First-principles data

formula  space group  functional  mean Bader basin volume (Ba) [Å³]  mean Bader basin volume (Pt) [Å³]  mean Bader basin volume (As) [Å³]
monoclinic BaPt4As6  C2/c  r2SCAN meta-GGA  23.2  21.8  18.5